Within GFN1-xTB (tight binding), GaAl2P3 (P3m1) (remark: without LO-TO splitting) is found to have a highest-frequency Γ mode without LO–TO splitting of 390 cm⁻¹.
Ba2Zn2PBiO (No. 8) was studied in sX-LDA, where its calculated bandgap equals 0.45 eV.
Ga5N2AsSb2 (No. 119) was studied in DFT (LDA), where its DOS near E_F (about ±0.2 eV) equals 0.147 states/eV per atom.
Sr4OSe3 (No. 123) was studied in DFT-HSE06, where its ΔE_f equals -2.22 eV/atom.